Calculated properties

We ran DFT (r2SCAN) on interstitial O near the interface of amorphous Al2O3 on amorphous In3GaZn2O8 (2.3 Å into the amorphous Al2O3 from interface 1, bonded to 2 O at charge +2, bonded to 1 Al + 1 In + 1 Zn at charge -2) (remark: one site in one model; the defect moves or rebonds away from this site; its depth differs with its charge; the same calculation in HSE06 missed its lab check) and found that its effective correlation energy U (charge 0) is 0.66 eV and its effective correlation energy U (charge -1) is 0.20 eV. When an O atom (bonded to 2 Ga; to 1 In and 2 Ga without the defect; 1.42 Å from the defect) at an O vacancy (charge +2; the missing O was bonded to 3 Ga; nearest metals Ga at 1.9 Å, Ga at 2.2 Å, Ga at 2.8 Å, Ga at 3.0 Å and Ga at 3.3 Å) in amorphous In-Ga oxide (In:Ga = 1:5) is calculated with DFT (r2SCAN) (remark: such values missed their lab check; a learned potential made the glass; includes a lasting rearrangement of the glass), the quadrupole coupling C_Q of ¹⁷O is 4.31 MHz and the field-gradient asymmetry η is 0.82. When an In atom (bonded to 6 O at 2.05 to 2.62 Å) in amorphous In-Zn oxide (In:Zn = 5:1) (defect-free, quenched sample 4) is calculated with LAK on r²SCAN geometries (remark: such values missed their lab check, which had only other elements; a learned potential made the glass), the quadrupole coupling C_Q of ¹¹⁵In is 285 MHz. We ran DFT (PBEsol) on W on Ru(0001)-supported pseudomorphic bilayer Cu (one adatom) (remark: not checked against measurements; the adatom is metastable, as it's lower once it enters or rearranges the surface; it's partly embedded in the top layer; functionals disagree on its spin; the added element's arrangement is assumed) and found that its hopping diffusion barrier in the easiest direction is 0.551 eV and its barrier for exchange with a surface atom is 0.138 eV.